According to RPBE, a 3-atom Au cluster on Ru(0001), with a full layer of H in fcc hollows (lowest form found, unreacted with the surface) (remark: the same calculation in r2SCAN+rVV10 missed its lab check) has a ΔE per atom relative to bulk metal of 0.63 eV and an E_bind per atom, free-atom reference (positive = stable) of 1.83 eV.
According to optB88-vdW//rev-vdW-DF2, SiF₃N(CH₃)₂/MoSi₂(10-11) (hexagonal phase, Si termination) (remark: the same calculation in rev-vdW-DF2 missed its lab check) has an adsorption energy, with more negative values meaning stronger binding of -0.64 eV and a formation energy relative to CH₄(g), NH₃(g), SiH₄(g), HF(g) and H₂(g) of -3.42 eV.
According to r2SCAN+rVV10, an m-HfO₂ (001) slab in vacuum (P21/c, 4 cation layers) (with 2 H2O taken up on each face per 26 Å² cell) (remark: not checked against measurements) has a cation interlayer distance d_1,2, counted from the surface and averaged over the two sides of the slab of 2.619 angstrom and a cation interlayer distance d_2,3, counted from the surface and averaged over the two sides of the slab of 2.595 angstrom.
At the transition-state theory on r2SCAN+rVV10 level, the reaction P=O + NH3 → P(NH2)-OH of one molecule with one P=O bond in P-doped amorphous SiO2 (PSG) with eight Si atoms for every P atom (simulation cell Si₃₂P₄O₇₄) (at one 1.45 Å bond picked for a low transition state and for a low product, with the attacked P bonded to 4 O, and the double bond's O to 1 P) (remark: not checked against measurements; the glass is a bond-switching model; other bonds change too; includes the molecule's move from another atom, where it may react more easily; no tunnelling or back reaction) shows a common logarithm of the preexponential factor A in s⁻¹ (T = 25 °C, zero-point contribution included) of 15.9, a decadic logarithm of the rate coefficient in s⁻¹ for a molecule in the site neighbouring the bond at 400 °C of -0.4, a common logarithm of the preexponential factor A in s⁻¹ (T = 400 °C, zero-point contribution included) of 14.6, a decadic logarithm of the rate coefficient in s⁻¹ for a molecule in the site neighbouring the bond at 900 °C of 5.6 and a common logarithm of the preexponential factor A in s⁻¹ (T = 900 °C, zero-point contribution included) of 14.2.
According to binary-encounter-Bethe (BEB) theory on Hartree-Fock orbitals with an ωB97M-V threshold, gaseous ReS3 (name: rhenium trisulfide) (remark: not checked against measurements; its ionization threshold is unsure; Hartree-Fock's electronic state may differ from DFT's) has a total EI cross section (10 eV) of 0.113 Å², a total EI cross section (12 eV) of 0.823 Å², a total EI cross section (15 eV) of 2.83 Å², a total EI cross section (20 eV) of 6.54 Å², a total EI cross section (30 eV) of 10.9 Å² and a total EI cross section (50 eV) of 14.0 Å².
According to ωB97X-D3(BJ), gaseous AlCl3(SMe2)⁻ (doublet, in loosely held pieces, anion of: trichloro(dimethyl sulfide)aluminium) has a zero-point vibrational energy (ZPVE) of 2.044 eV.
At the LAK on r2SCAN geometries level, an O atom (bonded to 1 Ga and 3 Zn; 3.21 Å from the defect) at interstitial H (charge -1; as a hydroxyl; nearest metals Zn at 2.3 Å, Zn at 2.4 Å, Ga at 2.5 Å, Zn at 2.5 Å and Zn at 2.6 Å) in amorphous oxide of Ga and Zn in the atomic ratio 1:5 (remark: such values missed their lab check; a learned potential made the glass; it may ionize in a larger cell; metals trap two of the electrons, and in HSE06 such forms are almost never as stable as charge +1; includes a lasting rearrangement of the glass) shows a ¹⁷O QCC (C_Q) of 1.29 MHz.
According to HSE06, Be-doped wurtzite Al₀.₇₅Sc₀.₂₅N with 18.8% cation substitution and compensating N vacancies on 6.25% of N sites (stress-free, one quasi-random Al27Sc12Be9N45 cell) (remark: the same calculation in r2SCAN+rVV10 missed its lab check) has an ε_∞ perpendicular to c of 4.56 and an ε_∞ parallel to c of 4.77.
At the r2SCAN level, an O vacancy with added Cl near the interface of amorphous HfO2 on amorphous InGaZn4O7 (0.6 Å into the amorphous InGaZn4O7 from interface 1) (remark: one site in one model; not checked against measurements) shows a binding energy of Cl relative to a free Cl atom (positive if bound), charge state +1 before and after binding of 4.08 eV.
According to PBE0-D3(BJ), gaseous Mg(tBu)2 has a d_Mg-C (central atom-ligand bond) of 2.130 angstrom, an intrinsic atomic orbital partial charge on the central magnesium of 1.33 e and a net Bader charge on the Mg center of 1.50 e.
At the PBE0-D3(BJ)/SMD//B3LYP-D4 level, hydrolytic cleavage of the silicon–oxygen bond of the SiO₂ model compound Si(OH)₃-OSi(OH)₃ by H₃O⁺ in aqueous acid (2 further explicit waters, etchant at 1 mol/L, associative path) (remark: this method missed its lab check; probably too high, as the hydronium must stay beside the bond) shows a G_rel of the reactant complex (RC) at 25 °C, with the infinitely separated reactants set to zero of 11.2 kJ/mol, a free energy ΔG of the reaction intermediate referenced to infinitely separated reactants (adduct, 25 °C) of 81.9 kJ/mol, a free energy of the second transition state (Si–O bond breaking and hydrogen transfer) with respect to the isolated reactants at 25 °C of 85.4 kJ/mol and a free energy of the product complex with respect to the isolated reactants at 25 °C of 33.7 kJ/mol.
According to CCSD(T)//ωB97X-D3(BJ), the gas-phase formation of SiCl₃NHC(CH₃)₃ and H₂ from SiHCl₃ and (CH₃)₃CNH₂ by protonolysis has a molar reaction enthalpy Δ_rH at T = 298 K of -65.9 kJ/mol.
At the r2SCAN+rVV10 on rescaled rev-vdW-DF2 geometries level, Hf in place of one Cu atom 5.4 Å below the Cu(100) surface (remark: the same calculation in rev-vdW-DF2 missed its lab check on pure metals) shows a ΔE_sub (Hf from Hf(s), Cu to Cu(s)) of 0.29 eV.
At the r2SCAN level, an O atom (neighbours Ga at 1.80 Å (which has 4 O), Ga at 1.80 Å (4 O); 2.68 Å from the defect) at an O vacancy holding one H (charge -1; as H on metal; the missing O was bonded to 3 Ga; nearest metals Ga at 1.6 Å, In at 1.8 Å, Ga at 2.1 Å, Ga at 3.1 Å and Ga at 3.4 Å) in amorphous In-Ga oxide (In:Ga = 1:5) (remark: not checked against measurements; a learned potential made the glass; metals trap two of the electrons, and in HSE06 such forms are almost never as stable as charge +1; without the cell's charged background, about 0.2 eV higher per unit of positive charge; with the core hole its sign may differ) shows an initial-state O 1s core-level binding energy shift relative to the O average in the defect-free film of -0.86 eV and an initial-state chemical shift of the O 1s XPS binding energy from the same atom's defect-free value of -1.37 eV.
According to r2SCAN-D4//ωB97X-D3(BJ), the gas-phase dissociative ionization e⁻ + TaEtCl → TaEt⁺ (rearranged) + Cl + 2 e⁻ (remark: not checked against measurements; a ground state's spin is unsure) has a thermochemical threshold at 0 K of 11.74 eV.
According to r2SCAN+rVV10, H-doped Cu(111)/bilayer graphene coincidence interface (one solute atom per 0.66 nm², matched at 12:13 surface cells, rotated by 16.1°, graphene strained by -1.5% and -1.5%) (remark: the same calculation in r2SCAN missed its lab check; an idealized interface, with no sites tried inside the graphene) has a Rice-Wang ΔW_sep per solute, solute retained on the cleaved Cu surface (< 0 embrittling) of -0.09 eV and an areal change in interface separation energy caused by the solute, solute left on the Cu surface of -0.02 J m-2.